Simulation summary

According to TASK on r2SCAN geometries, InAlP2 in space group P-4m2 doped to 3.4×10²⁰ cm⁻³ with S on the P sublattice (1.56% of sites) (ordered alloy phase, periodic dopants in the neutral charge state, undoped r2SCAN lattice vectors, spin-orbit effects omitted) (remark: the same calculation in HSE06 missed its lab check; the band is ill-defined at some k-points; the sampled k-points may miss some valleys) has an EF − EV of 2.586 eV, an electron optical effective mass of 0.506 m0 and an unscreened Drude plasma energy of 0.962 eV.

According to LAK on r2SCAN geometries, AlSb (space group F-43m) doped with 2.7×10²⁰ cm⁻³ Te occupying 1.56% of the Sb sublattice (non-SOC calculation, ordered array of charge-neutral dopants, undoped r2SCAN+rVV10 cell parameters) (remark: the same calculation in HSE06 missed its lab check) has an EF − EV of 1.746 eV, an electron optical effective mass of 0.387 m0 and an unscreened Drude plasma energy of 0.977 eV.

At the HSE06 on r2SCAN geometries level, substitutionally F-doped MgZnO2 (Pmc21, 6.25% of O sites, 2.6×10²¹ cm⁻³) (ordered alloy, periodic array of neutral dopants, site beside 2 Mg and 2 Zn, at the undoped r2SCAN lattice, site symmetry m, no spin-orbit coupling) (remark: this method missed its lab check; another form is close in energy, and other methods may prefer it) shows an EF − EV of 5.146 eV, an upward shift of the absorption onset energy of 1.330 eV, an electron optical effective mass of 0.554 m0 and an unscreened Drude plasma energy of 2.57 eV.

According to HSE06 on r2SCAN geometries, Zn2SnO4 (P4122) with Sb on 25% of the Sn sites (3.1×10²¹ cm⁻³) (periodic array of neutral dopants, at the undoped r2SCAN lattice, no spin-orbit coupling) (remark: this method missed its lab check) has an EF − EV of 4.624 eV, an upward shift of the absorption onset energy of 1.398 eV, an electron optical effective mass of 0.577 m0 and an unscreened Drude plasma energy of 2.72 eV.

According to LAK on r2SCAN geometries, GaAlAs2 (P-4m2) with S on 6.25% of the As sites (1.4×10²¹ cm⁻³) (ordered alloy, periodic array of neutral dopants, at the undoped r2SCAN lattice, no spin-orbit coupling) (remark: the same calculation in HSE06 missed its lab check; the sampled k-points may miss some valleys) has an EF − EV of 2.257 eV, an upward shift of the absorption onset energy of 0.323 eV, an electron optical effective mass of 0.408 m0 and an unscreened Drude plasma energy of 2.15 eV.

At the TASK on r2SCAN geometries level, Cl-substituted rutile GeO2 (P42/mnm) ([Cl] = 2.2×10²¹ cm⁻³, 3.12% of O sites) (neutral dopants in a periodic supercell, undoped r2SCAN lattice parameters, without SOC) (remark: the same calculation in HSE06 missed its lab check) shows an EF − EV of 4.711 eV, an upward shift of the absorption onset energy of 1.644 eV, an electron optical effective mass of 0.620 m0 and an unscreened Drude plasma energy of 2.23 eV.

At the DFT-r2SCAN level, R-3c α-Ga2O3 with 1.04% Cl_O (Cl concentration 6.5×10²⁰ cm⁻³) (neutral dopants in a periodic supercell, undoped r2SCAN lattice parameters, without SOC) (remark: the same calculation in HSE06 missed its lab check) shows an EF − EV of 4.407 eV, an electron optical effective mass of 0.375 m0 and an unscreened Drude plasma energy of 1.54 eV.

According to TASK on r2SCAN geometries, Al_Cd-doped wurtzite CdS (P63mc, 2.78% of Cd sites, 5.5×10²⁰ cm⁻³) (non-SOC calculation, ordered array of charge-neutral dopants, undoped r2SCAN+rVV10 cell parameters) (remark: the same calculation in HSE06 missed its lab check) has an EF − EV of 3.553 eV, an upward shift of the absorption onset energy of 0.914 eV, an electron optical effective mass of 0.400 m0 and an unscreened Drude plasma energy of 1.38 eV.